First-principles data

1. CsSeF6 (R-3m): r2SCAN meta-GGA theoretical band gap 0.78 eV